{"compound": "AgCu2Al4", "space_group": "I4/mmm", "method": "MACE-MPA-0 (machine-learned potential)", "formation energy from the elements [eV atom⁻¹]": 0.0}